Simulation summary

β-MoB (Cmcm), (001) surface, 10.7 Å film / r²SCAN / surface energy: 3.6 J/m²